Task: estimate the RPBE on rescaled r2SCAN geometries result for interstitial O in Mo2C (space group Pbcn) (another low site, O next to 4 Mo and 3 C, 1.54 Å from the nearest ideal Mo site) (remark: not checked against measurements; the lowest interstitial has a host atom off its site, which may take a high barrier to reach).
Answer: relative energy (above r2SCAN's most stable site, which has O next to 4 Mo, host C displaced off the lattice sites; without zero-point energy) 0.14 eV

Q: What does PBEsol on rescaled r2SCAN geometries give for interstitial O in V2N (space group P-31m) (another low site, O next to 6 V and 1 N, host N displaced off the lattice sites, 1.89 Å from the nearest ideal V site) (remark: not checked against measurements)?
A: The relative energy (above r2SCAN's most stable site, which has O next to 6 V and 2 N; without zero-point energy) is -0.02 eV.

Task: estimate the r2SCAN+rVV10 on rescaled r2SCAN geometries result for interstitial He in Ti2N (space group P42/mnm) (another low site, He next to 4 Ti and 4 N, 1.93 Å from the nearest ideal Ti site) (remark: not checked against measurements).
Answer: relative energy (above r2SCAN's most stable site, which has He next to 4 Ti and 1 N; without zero-point energy) 0.01 eV

Q: What does PBEsol on rescaled r2SCAN geometries give for a Clᵢ center in zirconium silicide (ZrSi₂) (space group Cmcm) (other low-energy position, Cl in place of a host Si pushed off-site, Cl neighbors Zr ×2 and Si ×7, Cl offset 0.58 Å from the nearest regular Si lattice site) (remark: not checked against measurements)?
A: The relative energy (above r2SCAN's most stable site, which has Cl next to 2 Zr and 7 Si, host Si displaced off the lattice sites; without zero-point energy) is 0.02 eV.

Q: What does r2SCAN+rVV10 on rescaled r2SCAN geometries give for a Pᵢ center in nickel silicide (NiSi) (space group Pnma) (another low-energy site, P kicks out an Si and takes its site, P next to 5 Ni and 2 Si, one Si moved onto an Ni site, host Ni displaced off lattice sites, 0.29 Å from the nearest ideal Si site) (remark: not checked against measurements; the lowest interstitial has a host atom off its site, which may take a high barrier to reach)?
A: The relative energy (above r2SCAN's most stable site, which has P next to 5 Ni and 2 Si, one Si atom moved from its own site to a site of Ni, host Ni displaced off the lattice sites; without zero-point energy) is 0.15 eV.

Q: What does RPBE on rescaled r2SCAN geometries give for an Arᵢ center in intermetallic AuAl₂ (space group Fm3̄m) (other low-energy position, Ar in place of a host Al pushed off-site, Ar neighbors Au ×4 and Al ×7, Ar offset 0.39 Å from the nearest regular Al lattice site) (remark: not checked against measurements)?
A: The relative energy (above r2SCAN's most stable site, which has Ar next to 8 Al and 6 Au; without zero-point energy) is 0.22 eV.

Q: What does PBEsol on rescaled r2SCAN geometries give for a Sᵢ center in tantalum silicide (TaSi₂) (space group P6₂22) (alternative low-energy site, S coordinated by 4 Si and 3 Ta, 0.83 Å from the nearest ideal Si position, with host Si displaced off-lattice) (remark: not checked against measurements)?
A: The relative energy (above r2SCAN's most stable site, which has S next to 3 Si and 4 Ta, host Si displaced off the lattice sites; without zero-point energy) is 0.07 eV.

Q: What does RPBE on rescaled r2SCAN geometries give for a Clᵢ center in Ti₂CN (space group I4₁/amd) (another low site, Cl takes a site of N and pushes that atom out, Cl next to 6 Ti and 7 C and 4 N, one N atom moved from its own site to a site of C, host C displaced off the lattice sites, 0.03 Å from the nearest ideal N site) (remark: not checked against measurements; the lowest interstitial has a host atom off its site, which may take a high barrier to reach; the small cell strains the interstitial, raising its energy)?
A: The relative energy (above r2SCAN's most stable site, which has Cl next to 6 Ti and 8 N and 1 C, host C displaced off the lattice sites; without zero-point energy) is 0.21 eV.

Task: estimate the PBEsol on rescaled r2SCAN geometries result for interstitial B in Ta2C (space group P-3m1) (another low site, B takes a site of C and pushes that atom out, B next to 6 Ta and 1 C, host C displaced off the lattice sites, 0.11 Å from the nearest ideal C site) (remark: not checked against measurements).
Answer: relative energy (above r2SCAN's most stable site, which has B next to 6 Ta and 2 C; without zero-point energy) 0.09 eV

Q: What does r2SCAN meta-GGA give for a Brᵢ center in tungsten carbide (WC) (space group P6̄m2) (other low-energy position, Br in place of a host C pushed off-site, Br neighbors W ×6 and C ×9, Br offset 0.07 Å from the nearest regular C lattice site) (remark: not checked against measurements; the small cell strains the interstitial, raising its energy)?
A: The relative energy (above r2SCAN's most stable site, which has Br next to 6 W and 9 C, host C displaced off the lattice sites; without zero-point energy) is 0.13 eV.